DFT results

ordered Cs0.5Rb0.5TlHgS2 (P2); r2SCAN meta-GGA; min. Hg–1NN distance 2.340 Å; distance from mercury to the furthest atom in its first coordination sphere 2.342 Å